Formula, Symmetry, Theory, Result
TiMnPt6, "P4/mmm, tetragonal", r2SCAN, quadrupole coupling size (Mn) 5.70 MHz; highest NQR line (Mn) 1.71 MHz
LiGaSi2O6 clinopyroxene, "C2/c, monoclinic", r2SCAN, quadrupole coupling size (Ga) 6.49 MHz; highest NQR line (Ga) 3.33 MHz; field gradient Vzz (Si) -2.41 ×10²¹ V/m²; field gradient's asymmetry (Si) 0.38
LaHf2Rh2, I4/mmm, r2SCAN, quadrupole coupling size (Hf) 1872 MHz; highest NQR line (Hf) 401 MHz; field gradient Vzz (Rh) -8.24 ×10²¹ V/m²; field gradient's asymmetry (Rh) 0.00
BaPdCuAl, "R3m, rhombohedral", r2SCAN, quadrupole coupling size (Pd) 157 MHz; highest NQR line (Pd) 47.2 MHz; field gradient Vzz (Cu) 6.30 ×10²¹ V/m²; field gradient's asymmetry (Cu) 0.00; quadrupole coupling size (Cu) 33.5 MHz; highest NQR line (Cu) 16.8 MHz
CaLaRhGe2, C2/m, r2SCAN, quadrupole coupling size (La) 34.6 MHz; highest NQR line (La) 7.11 MHz; field gradient Vzz (Rh) 14.5 ×10²¹ V/m²; field gradient's asymmetry (Rh) 0.23
SrCaLaBiO6, "P-4n2, tetragonal", r2SCAN, quadrupole coupling size (Ca) 1.07 MHz; highest NQR line (Ca) 0.230 MHz; field gradient Vzz (La) 31.9 ×10²¹ V/m²; field gradient's asymmetry (La) 0.65; quadrupole coupling size (La) 159 MHz; highest NQR line (La) 32.5 MHz
CaCrSi2O6, "C2/c, monoclinic", r2SCAN+U, quadrupole coupling size (Cr) 35.3 MHz; highest NQR line (Cr) 17.7 MHz; field gradient Vzz (Si) -4.37 ×10²¹ V/m²; field gradient's asymmetry (Si) 0.59
MgZr2Cu2, "P4/mbm, tetragonal", r2SCAN, quadrupole coupling size (Zr) 20.5 MHz; highest NQR line (Zr) 5.61 MHz; field gradient Vzz (Cu) -2.37 ×10²¹ V/m²; field gradient's asymmetry (Cu) 0.87; quadrupole coupling size (Cu) 12.6 MHz; highest NQR line (Cu) 7.06 MHz
scheelite-type SrZnF4, -, r2SCAN, quadrupole coupling size (Zn) 8.17 MHz; highest NQR line (Zn) 2.45 MHz; field gradient Vzz (F) 7.08 ×10²¹ V/m²; field gradient's asymmetry (F) 0.15
Ba4TiAs4, "P42/nmc, tetragonal", r2SCAN+rVV10, quadrupole coupling size (Ti) 6.32 MHz; highest NQR line (Ti) 1.35 MHz; field gradient Vzz (As) -3.97 ×10²¹ V/m²; field gradient's asymmetry (As) 0.98; quadrupole coupling size (As) 29.8 MHz; highest NQR line (As) 17.1 MHz
KCuCdS2, "P2/c, monoclinic", r2SCAN+rVV10, quadrupole coupling size (Cu) 60.2 MHz; highest NQR line (Cu) 30.2 MHz; field gradient Vzz (Cd) 6.63 ×10²¹ V/m²; field gradient's asymmetry (Cd) 0.37; field gradient Vzz (S) -2.16 ×10²¹ V/m²; field gradient's asymmetry (S) 0.37
BaRhRuO6, P312, r2SCAN, quadrupole coupling size (O) 3.34 MHz; highest NQR line (O) 0.928 MHz
LaFeNi, "Imma, orthorhombic", r2SCAN, quadrupole coupling size (Ni) 9.89 MHz; highest NQR line (Ni) 4.95 MHz; field gradient Vzz (Fe) -6.54 ×10²¹ V/m²; field gradient's asymmetry (Fe) 0.43
Mg2Pt2In, "P4/mbm, tetragonal", r2SCAN, quadrupole coupling size (In) 274 MHz; highest NQR line (In) 45.6 MHz
SrMg11Cu, "C2/m, monoclinic", r2SCAN, quadrupole coupling size (Cu) 4.18 MHz; highest NQR line (Cu) 2.15 MHz
Ca2NiIrSn2, "Ibam, orthorhombic", r2SCAN, quadrupole coupling size (Ni) 12.8 MHz; highest NQR line (Ni) 6.39 MHz; field gradient Vzz (Sn) -1.23 ×10²¹ V/m²; field gradient's asymmetry (Sn) 0.20
La2Zn6In, "P-3m1, trigonal", r2SCAN, quadrupole coupling size (Zn) 6.86 MHz; highest NQR line (Zn) 1.91 MHz; field gradient Vzz (In) 6.66 ×10²¹ V/m²; field gradient's asymmetry (In) 0.00; quadrupole coupling size (In) 124 MHz; highest NQR line (In) 20.7 MHz
ScTaVO6, "P42nm, tetragonal", r2SCAN+U, quadrupole coupling size (Ta) 1335 MHz; highest NQR line (Ta) 285 MHz; field gradient Vzz (V) 8.16 ×10²¹ V/m²; field gradient's asymmetry (V) 0.04; quadrupole coupling size (V) 10.3 MHz; highest NQR line (V) 2.20 MHz
In2AlCrSe6, C2/c, r2SCAN, quadrupole coupling size (Al) 4.55 MHz; highest NQR line (Al) 1.36 MHz; field gradient Vzz (Cr) 1.39 ×10²¹ V/m²; field gradient's asymmetry (Cr) 0.28; quadrupole coupling size (Cr) 5.06 MHz; highest NQR line (Cr) 2.56 MHz
Fr2CaBr2Cl2, "I4/mmm, tetragonal", r2SCAN+rVV10, quadrupole coupling size (Cl) 6.97 MHz; highest NQR line (Cl) 3.50 MHz
Sc3Ni2Zn, "P4/mmm, tetragonal", r2SCAN, quadrupole coupling size (Zn) 1.56 MHz; highest NQR line (Zn) 0.469 MHz
BaZn2AlSn, I4mm, r2SCAN, quadrupole coupling size (Zn) 9.19 MHz; highest NQR line (Zn) 2.70 MHz; field gradient Vzz (Al) 0.93 ×10²¹ V/m²; field gradient's asymmetry (Al) 0.00; quadrupole coupling size (Al) 3.31 MHz; highest NQR line (Al) 0.994 MHz
LuAlO3, "R-3c, rhombohedral", r2SCAN, quadrupole coupling size (Al) 1.46 MHz; highest NQR line (Al) 0.439 MHz; field gradient Vzz (O) 2.41 ×10²¹ V/m²; field gradient's asymmetry (O) 0.74; quadrupole coupling size (O) 1.49 MHz; highest NQR line (O) 0.413 MHz
Sr2Cu2Sn, "C2/c, monoclinic", r2SCAN, quadrupole coupling size (Cu) 44.0 MHz; highest NQR line (Cu) 22.1 MHz; field gradient Vzz (Sn) 3.31 ×10²¹ V/m²; field gradient's asymmetry (Sn) 0.14
VMnRu4Si2, "R-3m, rhombohedral", r2SCAN, quadrupole coupling size (Mn) 0.591 MHz; highest NQR line (Mn) 0.177 MHz; field gradient Vzz (Si) 0.17 ×10²¹ V/m²; field gradient's asymmetry (Si) 0.00
LaAu2Al3, "P6/mmm, hexagonal", r2SCAN, quadrupole coupling size (Al) 2.81 MHz; highest NQR line (Al) 0.802 MHz
ZrIrGe, "Pnma, orthorhombic", r2SCAN, quadrupole coupling size (Ge) 4.48 MHz; highest NQR line (Ge) 0.713 MHz
Zr3Ti2Sn3, P63/mcm, r2SCAN, quadrupole coupling size (Ti) 15.4 MHz; highest NQR line (Ti) 3.29 MHz; field gradient Vzz (Sn) 11.6 ×10²¹ V/m²; field gradient's asymmetry (Sn) 0.25
NaCaDyF6, "P3, trigonal", r2SCAN, quadrupole coupling size (Ca) 0.372 MHz; highest NQR line (Ca) 0.080 MHz
V2CoRh, "P4/mmm, tetragonal", r2SCAN, quadrupole coupling size (Co) 21.7 MHz; highest NQR line (Co) 4.65 MHz; field gradient Vzz (Rh) 5.94 ×10²¹ V/m²; field gradient's asymmetry (Rh) 0.00
Ni2InGe, "P21/m, monoclinic", r2SCAN, quadrupole coupling size (In) 148 MHz; highest NQR line (In) 24.2 MHz; field gradient Vzz (Ge) -9.80 ×10²¹ V/m²; field gradient's asymmetry (Ge) 0.26; quadrupole coupling size (Ge) 46.4 MHz; highest NQR line (Ge) 7.69 MHz
Ac2PH2I, "P-3m1, trigonal", r2SCAN, quadrupole coupling size (H) 0.021 MHz; highest NQR line (H) 0.016 MHz; field gradient Vzz (I) 13.2 ×10²¹ V/m²; field gradient's asymmetry (I) 0.00; quadrupole coupling size (I) 219 MHz; highest NQR line (I) 65.7 MHz